Simulation summary

According to GGA-PBEsol, a neutral native Ge interstitial in Y₄FeGe₈ (Pmm2) (26-atom cell) has a density of states within about 0.4 eV of the Fermi level of 0.506 states/eV per atom, a spin polarisation near the Fermi level of -7.07 %, a net spin moment of the cell of 1.218 μB and a largest spin moment on one atom of 0.510 μB.
At the r2SCAN+SOC level, Pb replacing Al in MgCu2-type LaAl₂ (1 in 32) shows a density of states within about 0.4 eV of the Fermi level of 0.509 states/eV per atom.
According to AM05, ZrNi₂Si₂ (I4/mmm) has a density of states within about 0.4 eV of the Fermi level of 0.598 states/eV per atom.
According to HSE12s, neutral interstitial H in Sc₆RuBi₂ (P6̄2m) (27-atom cell) has a density of states within about 0.4 eV of the Fermi level of 0.632 states/eV per atom.
At the r2SCAN+SOC level, ScHf₂Zn₃ (P4/mmm) shows a density of states within about 0.4 eV of the Fermi level of 0.609 states/eV per atom.
According to HSE, Pt replacing Cu (next to 10 Co and 2 Cu) in Co₃Cu₂ (Cm) (1 in 12) (remark: doubtful: the cells may be in different spin or electronic states, so their differences needn't come from the stated change) has a density of states within about 0.4 eV of the Fermi level of 0.285 states/eV per atom, a spin polarisation near the Fermi level of -27.15 %, a net spin moment of the cell of 35.74 μB and a largest spin moment on one atom of 2.189 μB.
According to MS0, WTiMo2Te8 (P1) has a density of states within about 0.4 eV of the Fermi level of 0.458 states/eV per atom.
According to N12, Cu replacing In in CsCl-type RhIn (Pm3̄m) (1 in 16) has a density of states within about 0.4 eV of the Fermi level of 0.430 states/eV per atom.
According to r2SCAN+SOC, a neutral Ca-on-Rh antisite defect in Ca₂RhPdSn₄ (Amm2) (32-atom cell) has a density of states within about 0.4 eV of the Fermi level of 0.383 states/eV per atom.
At the OFR2 level, Au₄Si (C222₁) shows a density of states within about 0.4 eV of the Fermi level of 0.152 states/eV per atom.
At the r2SCAN+rVV10 level, Sc₃Au₂Ga₄ (C2/m) shows a density of states within about 0.4 eV of the Fermi level of 0.455 states/eV per atom.
At the r²SCAN level, Al replacing Ni (site 1 of 6) in Mn₄FeNi₁₅ (P4/mmm) (6.67% Al) shows a density of states within about 0.4 eV of the Fermi level of 0.598 states/eV per atom, a spin polarisation near the Fermi level of -38.72 %, a net spin moment of the cell of 26.45 μB and a largest spin moment on one atom of 3.681 μB.
At the PBEsol+SOC level, KRbCoF₆ (F4̄3m) shows a density of states within about 0.4 eV of the Fermi level of 0.476 states/eV per atom, a largest spin moment on one atom of 0.808 μB and a largest orbital moment on one atom, in size of 0.225 μB.
According to r2SCAN+SOC, Ti₄Ta₃NbC₈ (P1̄) has a density of states within about 0.4 eV of the Fermi level of 0.288 states/eV per atom.
According to GAM, A15 Nb₃Pt (Pm3̄n) (remark: doubtful) has a density of states within about 0.4 eV of the Fermi level of 1.120 states/eV per atom.
According to HSE, Ca₄PtAu (C2/c) has a density of states within about 0.4 eV of the Fermi level of 0.472 states/eV per atom.
According to GGA-PBEsol, LuTi2Ir2 (Fmmm) has a density of states within about 0.4 eV of the Fermi level of 0.846 states/eV per atom, a shear modulus (Hill average) of 36.61 GPa, a Young's modulus (Hill average) of 102.1 GPa, a Poisson's ratio (Hill average) of 0.394, a longitudinal speed of sound in a polycrystal of 4.222 km/s and a transverse speed of sound in a polycrystal of 1.763 km/s.
According to HSE, a neutral native Zr interstitial in Sc₂ZrGaN (P4/mmm) (30-atom cell) has a density of states within about 0.4 eV of the Fermi level of 0.389 states/eV per atom.
According to LDA, IrPd₃Ni₄Si₈ (Cm) has a density of states within about 0.4 eV of the Fermi level of 0.300 states/eV per atom.
At the r²SCAN level, Sc₅Sb₄Bi (Immm) shows a density of states within about 0.4 eV of the Fermi level of 0.170 states/eV per atom.
At the revTPSS level, Nb3WSi2C6 (P3m1) shows a density of states within about 0.4 eV of the Fermi level of 0.440 states/eV per atom.
According to GGA-PBEsol, W replacing Si in Ta₂Si (I4/mcm) (1 in 8) has a density of states within about 0.4 eV of the Fermi level of 0.698 states/eV per atom.
At the optB88-vdW level, Bi substituting for Co in TiCoGe (P31m) (1 in 9) shows a density of states within about 0.4 eV of the Fermi level of 0.795 states/eV per atom, a spin polarisation near the Fermi level of -0.27 %, a net spin moment of the cell of 1.737 μB and a largest spin moment on one atom of 0.387 μB.
At the r²SCAN level, Zn substituting for Co in Mn6FeCo (P4/mmm) (1 in 4) (remark: doubtful) shows a density of states within about 0.4 eV of the Fermi level of 0.609 states/eV per atom, a spin polarisation near the Fermi level of -50.31 %, a net spin moment of the cell of 71.43 μB and a largest spin moment on one atom of 3.907 μB.